Task: estimate the HISS result for an O interstitial in InGaZnO4 (IGZO) in P2/m, #10 (with its cations ordered, net spin 1 μB at charge -1 and 0 μB at charge -2) (remark: one charge is never the lowest (negative U); such barriers missed their lab check, and real ones can be far lower).
Answer: classical e⁻ capture barrier (CCD curve crossing, q_initial = -1) 0.07 eV, Marcus barrier for electron capture in charge state -1 0.03 eV and Marcus barrier for hole capture in charge state -2 0.15 eV

Q: What does ωB97X-D3(BJ) give for gaseous MoCl2Br (name: bromodichloromolybdenum)?
A: The ZPE is 0.088 eV.

Task: estimate the RPBE//r²SCAN+rVV10 result for the removal of one surface atom as MoBr(g) on initially unpassivated molybdenum (110) surface with bromine adsorbed to an areal density of 10.7 atoms/nm² (0.84 nm² cell) (remark: not checked against measurements; an upper bound).
Answer: lowest removal energy found among the sites, with any ligands supplied by the surface 4.26 eV

Q: What does PBEsol (partly with r²SCAN force constants) + T-matrix and Boltzmann transport give for Hf at the Ga position in wurtzite gallium nitride (charge +1, no free-carrier scattering, 1e20 defects/cm³, averaged over directions) (remark: the same calculation in r2SCAN missed its lab check on dopants that give free carriers; from a small supercell, whose images affect the defect strongly)?
A: The lattice thermal conductivity κL at room temperature in the mass-only approximation for defect scattering is 112 W/(m K).

Q: What does PBEsol (partly with r²SCAN force constants) + T-matrix and Boltzmann transport give for Zn on C's site in 3C-SiC in F-43m (charge +4, Zn relaxed off the site, like an interstitial beside a vacancy, no free-carrier scattering, 1e20 defects/cm³, 300 K, relaxation-time approximation) (remark: the same calculation in r2SCAN missed its lab check on dopants that give free carriers; the defect's scattering is probably a little low; may not be converged in the phonon mesh; from a small supercell, whose images affect the defect strongly)?
A: The phonon frequency at 50% cumulative lattice thermal conductivity is 1.8 THz and the phonon mean free path ℓ at which the normalised accumulated κ is 50% is 2900 nm.

Task: estimate the PBEsol on HSE06 geometries result for a vacancy adjacent to substitutional Se in diamond cubic silicon in Fd-3m, #227 (charge -1, spin 1/2, about Cs symmetry, nucleus: Se with 3 Si at 2.43 Å, part of the defect, 3.61 Å from the atom with the most spin) (remark: not a gapped ground state in this method; sensitive to the k-mesh; rough, as it's sensitive to the k-mesh; the isotropic part lacks core polarization; in a test radical the isotropic part was over 25% off the all-electron value).
Answer: selenium-77 isotropic hfcc 40.9 MHz and uniaxial hyperfine parameter (A∥ − A_iso)/2 of selenium-77 -2.82 MHz

Task: estimate the LDA result for antipolar orthorhombic (Pbca) HfO2 with Ti on 6.25% of the cation sites (clamped to the polar phase's (111) plane at 0% biaxial strain, in its own lowest orientation, one quasi-random Hf30Ti2O64 cell) (remark: not checked against measurements).
Answer: shortest pseudocubic lattice parameter 4.939 Å, length of the middle pseudocubic axis 4.987 Å and pseudocubic long-axis length 5.166 Å

Q: What does rev-vdW-DF2 give for Ag incorporated at one Si lattice site in the surface plane of CoSi(100) with mixed Co–Si termination?
A: The Δz of Ag from the topmost clean-surface atoms (positive outward) is 0.51 Å, the Ag displacement from the ideal lattice site is 0.53 Å, the nearest-neighbor Ag–Co distance is 2.57 Å, the nearest-neighbor Ag–Si distance is 2.75 Å, the net Bader charge of Ag is -0.09 e and the maximum host-atom displacement Δr_max is 0.11 Å.

Q: What does CCSD(T) with measured sublimation enthalpies and rev-vdW-DF2's formation energy of the solid give for the reaction Ni(acac)2(g) + Si2H6(g) → NiSi2(s) + 3 C2H2(g) + 4 CO(g) + 7 H2(g) (acac: acetylacetonate)?
A: The reaction enthalpy at 298 K is 8.45 eV.

Task: estimate the transition-state theory on optB88-vdW//r²SCAN+rVV10 result for the reaction SiMe3(NHSiMe3) → SiMe3* + NHSiMe3* (SiMe3(NHSiMe3) = hexamethyldisilazane) on amorphous HfO2 with 6.7 OH per nm² (1.19 nm² cell, gas at 10 Pa) (remark: r2SCAN+rVV10 missed its lab check on sticking probabilities; a product has no bond to the surface, and might desorb; one patch of a glass that a learned potential made; the product can fall back, so it assumes a further step that takes 1 s; with estimated vibrations).
Answer: log10 of the site-normalized net reaction rate in s⁻¹ at 150 °C, with competing channels neglected -5.9, log10 of the site-normalized net reaction rate in s⁻¹ at 250 °C, with competing channels neglected -7.5, log10 of the site-normalized net reaction rate in s⁻¹ at 350 °C, with competing channels neglected -9.0 and log10 of the site-normalized net reaction rate in s⁻¹ at 450 °C, with competing channels neglected -10.0

Task: estimate the r2SCAN result for substitutional Fe in Ir (iridium) in Fm-3m, #225.
Answer: Fe Bader charge 0.86 e, magnetic moment on the Fe atom 3.18 μ_B, V_rel -1.5 Å^3 and shortest iron-iridium distance 2.70 Å

Task: estimate the binary-encounter-Bethe (BEB) theory on Hartree-Fock orbitals with an ωB97M-V threshold result for gaseous BMe3(PH3) (name: trimethyl(phosphine)boron) (remark: not checked against measurements).
Answer: total electron-impact ionization cross section at 10 eV 0.0227 Å², total electron-impact ionization cross section at 12 eV 0.562 Å², total electron-impact ionization cross section at 15 eV 2.02 Å², total electron-impact ionization cross section at 20 eV 5.84 Å², total electron-impact ionization cross section at 30 eV 11.1 Å² and total electron-impact ionization cross section at 50 eV 15.2 Å²

Task: estimate the r²SCAN+rVV10 result for single Co atom on Se-deficient freestanding monolayer InSe, one Se atom removed from the top surface (where it lands from above, in a periodic sheet of 63 atoms).
Answer: top filled electronic level, measured from the vacuum level on the side where the atom sits -5.35 eV and LUMO energy referenced to vacuum at the atom-bearing face -4.53 eV

Q: What does r²SCAN+rVV10 give for the reaction WF6 → WF5* + F* (dissociative adsorption) on (0001)-oriented Ru surface carrying 25% of a monolayer of O in hcp hollows with 2×2 ordering (1.01 nm² cell) (remark: not checked against measurements)?
A: The binding energy before reaction (negative if bound) is -0.93 eV, the E_rxn (product vs. separated reactants) is -1.02 eV and the reaction energy relative to the separated reactants, product at the best site found is -1.40 eV.

Task: estimate the transition-state theory on HSE06-D3(BJ)//r²SCAN+rVV10 result for the reaction [C4H10O3P]* + Mo(PhEt)2 → [C4H10O3P]Mo(PhEt)* + PhEt (Mo(PhEt)2 = bis(ethylbenzene)molybdenum) at a full inhibitor layer of butylphosphonic acid (bound by BuPO3H2 + OH* → PC4H10O3* + H2O; 5.4 per nm²) on amorphous Al2O3 surface with an OH density of 7.2 nm⁻² (1.11 nm² cell, gas at 10 Pa) (remark: not checked against measurements; crowded by its periodic images; from a constrained structure, not a true saddle; its electronic state is in doubt; one patch of a glass that a learned potential made; the constraint may raise the top; the reference layer relaxed to a lower form; the separated products may be too high; the slab has a lower form; with estimated vibrations).
Answer: log10 of the site-normalized net reaction rate in s⁻¹ at 150 °C, with competing channels neglected -42.0, log10 of the site-normalized net reaction rate in s⁻¹ at 250 °C, with competing channels neglected -34.4 and log10 of the site-normalized net reaction rate in s⁻¹ at 350 °C, with competing channels neglected -29.3

Task: estimate the r2SCAN result for crystalline InGaZnO4 (R3m) at a substitutional Al doping level of 1.4×10²¹/cm³ (In-site fraction 11.1%) (crystal with Ga and Zn in separate layers, periodic array of neutral dopants, at the undoped r2SCAN lattice, no spin-orbit coupling) (remark: not checked against measurements).
Answer: impurity scattering potential for electrons (rms matrix element times cell volume) at q = 0.73 Å⁻¹ and 1.51 eV from the conduction band edge 47 eV Å³